HSE06-D3(BJ) on r2SCAN+rVV10 geometries gives a bilayer of α-In2Se3-type Al2Te3 (fourfold side down) in AbBcA AcCbA stacking (site letters run upward through the stack, cations lowercase and anions uppercase) (remark: not checked against measurements; rough, as the gap is nearly or fully closed; sensitive to the layer spacing, which this method didn't relax) an energy relative to AbBcA BaAcB stacking of 147.13 meV per unit cell.